- reaction TiCp2* → Ti(Cp)* + (Cp)* on Si-terminated TiSi(210) (axes b < c < a): rev-vdW-DF2 (remark: this method puts whole depositions too far uphill; the surface itself rearranges) energy of reaction with all species adsorbed separately -0.19 eV